Crystal	System	Functional	Remark	Result
bare Si(100), with buckled dimers (p(2×2))	Ge2H6 adsorbed, 1.18 nm² cell	r2SCAN+rVV10	-	d<sub>min</sub>(H_molecule–Si_surface) 1.76 Å; relative lengthening of the molecule's most elongated Ge-H bond upon adsorption 6 %
a-SiO<sub>2</sub> with an OH site density of 4.1 sites/nm²	bis(2,4-dimethylpentadienyl)ruthenium adsorbed on a full inhibitor layer of acetic acid (bound by AcOH + OH* → C2H3O2* + H2O; 3.4 per nm²), 1.45 nm² cell	r2SCAN+rVV10	one patch of a glass that a learned potential made; the slab has a lower form	d<sub>min</sub>(H_molecule–Si_surface) 2.75 Å; elevation of the precursor's Ru above the highest non-hydrogen atom of the undisturbed layer 1.5 Å; net Bader charge of the adsorbed molecule 0.02 e